Computed values

bare rutile TiO2(110), ordered monolayer of the thiol C10H5F17S (R-SH → RS* + H*, R = 1H,1H,2H,2H-perfluorodecyl, H* on a surface anion), 2.61 molecules per nm², 1 per cell by rev-vdW-DF2 (remark: this kind of calculation missed its lab check; sensitive to the slab's thickness; such tilts were far too large) → tilt of the tails from the surface normal 49 degrees
bare θ-TaN(0001), ending in Ta, ordered monolayer of the carboxylic acid C13H26O2 (R-COOH → RCOO* + ½ H2, R = dodecyl), 4.48 molecules per nm², 1 per cell by rev-vdW-DF2 (remark: this kind of calculation missed its lab check; such tilts were far too large; a carboxylate has bent over, and binds through its carbon too) → tilt of the tails from the surface normal 40 degrees
unmodified aluminum (111), ordered monolayer of the amine C12H27N (R-NH2 → RNH2*, R = dodecyl), surface density 4.84 molecules per nm², 1 in each cell by rev-vdW-DF2 (remark: this kind of calculation missed its lab check; such tilts were far too large) → tilt of the tails from the surface normal 35 degrees
bare MgO(100), ordered monolayer of the thiol C8H18S (R-SH → RS* + H*, R = octyl, H* on a surface anion), 3.79 molecules per nm², 1 per cell by rev-vdW-DF2 (remark: this kind of calculation missed its lab check; such tilts were far too large; protons moved, so the layer isn't quite the equation's product) → tilt of the tails from the surface normal 48 degrees